{"formula": "PtRhW₂", "sg": "Cmmm", "xc": "r²SCAN", "450 nm reflectance [%]": 61, "550 nm reflectance [%]": 61, "633 nm reflectance [%]": 61, "650 nm reflectance [%]": 62}
{"formula": "CV₃Zr", "sg": "Pnma", "xc": "r²SCAN", "450 nm reflectance [%]": 52, "550 nm reflectance [%]": 53, "633 nm reflectance [%]": 54, "650 nm reflectance [%]": 55}
{"formula": "CuPtSc₂", "sg": "P4/mmm", "xc": "r²SCAN", "450 nm reflectance [%]": 26, "550 nm reflectance [%]": 46, "633 nm reflectance [%]": 58, "650 nm reflectance [%]": 59}
{"formula": "Mg5Ag4Ge", "sg": "P4/mmm", "xc": "r²SCAN", "450 nm reflectance [%]": 80, "550 nm reflectance [%]": 83, "633 nm reflectance [%]": 76, "650 nm reflectance [%]": 75}
{"formula": "GaRh₂Sc₃", "sg": "P4/mmm", "xc": "r²SCAN", "450 nm reflectance [%]": 40, "550 nm reflectance [%]": 46, "633 nm reflectance [%]": 54, "650 nm reflectance [%]": 55}
{"formula": "Al₄Mo₂Zr", "sg": "I4/mmm", "xc": "r²SCAN", "450 nm reflectance [%]": 44, "550 nm reflectance [%]": 50, "633 nm reflectance [%]": 51, "650 nm reflectance [%]": 52}
{"formula": "GaHf₂Pd", "sg": "P4/mmm", "xc": "r²SCAN", "450 nm reflectance [%]": 48, "550 nm reflectance [%]": 53, "633 nm reflectance [%]": 53, "650 nm reflectance [%]": 54}
{"formula": "AsNi₇", "sg": "Fm-3m", "xc": "r²SCAN", "450 nm reflectance [%]": 63, "550 nm reflectance [%]": 64, "633 nm reflectance [%]": 65, "650 nm reflectance [%]": 65}
{"formula": "La₂Pd₄Sb₃Zn", "sg": "P-4m2", "xc": "r²SCAN", "450 nm reflectance [%]": 40, "550 nm reflectance [%]": 44, "633 nm reflectance [%]": 47, "650 nm reflectance [%]": 47}
{"formula": "Hf3Zr3GeSb2", "sg": "P-62m", "xc": "r²SCAN", "450 nm reflectance [%]": 41, "550 nm reflectance [%]": 64, "633 nm reflectance [%]": 60, "650 nm reflectance [%]": 61}
{"formula": "NbMo7", "sg": "P4/mmm", "xc": "r²SCAN", "450 nm reflectance [%]": 60, "550 nm reflectance [%]": 59, "633 nm reflectance [%]": 61, "650 nm reflectance [%]": 62}
{"formula": "Mg3RhIn2", "sg": "Cmmm", "xc": "r²SCAN", "450 nm reflectance [%]": 65, "550 nm reflectance [%]": 68, "633 nm reflectance [%]": 75, "650 nm reflectance [%]": 76}
{"formula": "MgRu4Si3", "sg": "P4/mmm", "xc": "r²SCAN", "450 nm reflectance [%]": 41, "550 nm reflectance [%]": 34, "633 nm reflectance [%]": 26, "650 nm reflectance [%]": 24}
{"formula": "HIPaSe", "sg": "R3m", "xc": "r2SCAN+rVV10", "450 nm reflectance [%]": 30, "550 nm reflectance [%]": 25, "633 nm reflectance [%]": 22, "650 nm reflectance [%]": 22}
{"formula": "Co₂Ti", "sg": "P6₃/mmc", "xc": "r²SCAN", "450 nm reflectance [%]": 57, "550 nm reflectance [%]": 57, "633 nm reflectance [%]": 58, "650 nm reflectance [%]": 58}
{"formula": "Ta2Ga3", "sg": "C2/m", "xc": "r²SCAN", "450 nm reflectance [%]": 50, "550 nm reflectance [%]": 50, "633 nm reflectance [%]": 53, "650 nm reflectance [%]": 54}
{"formula": "Au₃Ga₄InLa₂", "sg": "P-4m2", "xc": "r²SCAN", "450 nm reflectance [%]": 52, "550 nm reflectance [%]": 53, "633 nm reflectance [%]": 54, "650 nm reflectance [%]": 54}
{"formula": "Sc₄Se₃Zn", "sg": "Cmmm", "xc": "r²SCAN", "450 nm reflectance [%]": 35, "550 nm reflectance [%]": 39, "633 nm reflectance [%]": 44, "650 nm reflectance [%]": 45}
{"formula": "AlB₂Mo₂Ru₅", "sg": "P4/mbm", "xc": "r²SCAN", "450 nm reflectance [%]": 55, "550 nm reflectance [%]": 57, "633 nm reflectance [%]": 60, "650 nm reflectance [%]": 60}
{"formula": "SrPd4As2", "sg": "Cmmm", "xc": "r²SCAN", "450 nm reflectance [%]": 46, "550 nm reflectance [%]": 45, "633 nm reflectance [%]": 50, "650 nm reflectance [%]": 51}
{"formula": "iron tetraboride", "sg": "P6₃/mmc", "xc": "r²SCAN", "450 nm reflectance [%]": 38, "550 nm reflectance [%]": 45, "633 nm reflectance [%]": 47, "650 nm reflectance [%]": 48}
{"formula": "NTiV", "sg": "P2₁/c", "xc": "r²SCAN", "450 nm reflectance [%]": 53, "550 nm reflectance [%]": 55, "633 nm reflectance [%]": 54, "650 nm reflectance [%]": 54}
{"formula": "BiHfPd₆", "sg": "P4/mmm", "xc": "r²SCAN", "450 nm reflectance [%]": 58, "550 nm reflectance [%]": 60, "633 nm reflectance [%]": 53, "650 nm reflectance [%]": 53}
{"formula": "NiZn₄", "sg": "I4/m", "xc": "r²SCAN", "450 nm reflectance [%]": 63, "550 nm reflectance [%]": 64, "633 nm reflectance [%]": 64, "650 nm reflectance [%]": 64}